Computed values

(11-20) trigonal PdLiKCl6 surface (P312, #149), 9.4 Å slab by PET-OMat-S (machine-learned potential) -> surface formation energy 0.32 J m-2
Nb2PdS6 (C2/m) by rVV10 -> bulk modulus B0 47 GPa